We ran r²SCAN on LiNiPdSb (space group #129) and found that its heat of formation is -0.4 eV atom⁻¹.
When Y5RhAu9 (space group Cm) is calculated with r²SCAN, the heat of formation is -0.9 eV atom⁻¹.
When ordered Mg₀.₂₅Zn₀.₇₅Se (space group #121) is calculated with r2SCAN+rVV10, the heat of formation is -1.0 eV atom⁻¹.
We ran r²SCAN on GePS (space group #62) and found that its heat of formation is -0.1 eV atom⁻¹.
We ran r²SCAN on BP7O10N6 (space group P1) and found that its heat of formation is -1.6 eV atom⁻¹.
We ran PBEsol on Nb₂V₃Al (space group #166) and found that its heat of formation is -0.1 eV atom⁻¹.
We ran r2SCAN+U on silver metavanadate (space group #6) and found that its heat of formation is -1.7 eV atom⁻¹.
We ran r2SCANh on K₂AuAl₃Te₆ (space group #15) and found that its heat of formation is -0.8 eV atom⁻¹.
We ran r²SCAN on AgAuZn₂ (space group #225) and found that its heat of formation is -0.2 eV atom⁻¹.
We ran r2SCAN+rVV10 on PbBi4Sb4Se (space group I4) and found that its heat of formation is -0.1 eV atom⁻¹.
We ran HSE06 on ordered Ga₀.₂₅Al₀.₇₅N (space group #121) and found that its heat of formation is -1.3 eV atom⁻¹.
When LiAlSi₇As₂ (space group #156) is calculated with r²SCAN, the heat of formation is -0.2 eV atom⁻¹.
We ran HSEsol on AgGeS (space group P-3m1) and found that its heat of formation is -0.1 eV atom⁻¹.
When Nb₃VNi₂ (space group #42) is calculated with r²SCAN, the heat of formation is -0.1 eV atom⁻¹.
We ran r2SCAN+rVV10 on ordered In₀.₂Al₀.₈As (space group #20) and found that its heat of formation is -0.6 eV atom⁻¹.
When CaCo₃O(PO₄)₃ (space group #11) is calculated with r2SCAN+U, the heat of formation is -2.1 eV atom⁻¹.